crystal	case	method	remark	result
amorphous Si3N4 with F and NH surface densities of 4.3 and 4.3 nm⁻², respectively	reaction Mo(CO)6 → Mo(CO)5* + CO, slab cell with a surface area of 1.16 nm²	r2SCAN+rVV10	one patch of a glass that a learned potential made; the slab has a lower form	dTS(Mo–N) of the bond formed in the reaction 3.07 Å; Mo–C separation at the saddle point for the bond that breaks 2.95 Å; lower limit on the imaginary-mode wavenumber at the TS 88 1/cm; ZPE correction to ETS (reference: separated reactants) -0.02 eV
bare ruthenium(0001)	reaction Mo(NtBu)2(NMe2)2 → Mo(NtBu)(NMe2)2* + NtBu* (Mo(NtBu)2(NMe2)2 = bis(tert-butylimido)bis(dimethylamido)molybdenum), slab cell with a surface area of 1.57 nm²	r2SCAN+rVV10	other bonds change too	Mo–N separation at the saddle point for the bond that breaks 2.94 Å; lower limit on the imaginary-mode wavenumber at the TS 85 1/cm
bare molybdenum(110)	reaction Mo(MeCp)(CO)2(NO) → Mo(MeCp)(CO)2* + NO* (Mo(MeCp)(CO)2(NO) = dicarbonyl(methylcyclopentadienyl)(nitrosyl)molybdenum), slab cell with a surface area of 1.12 nm²	r2SCAN+rVV10	-	Mo–N separation at the saddle point for the bond that breaks 2.87 Å; lower limit on the imaginary-mode wavenumber at the TS 78 1/cm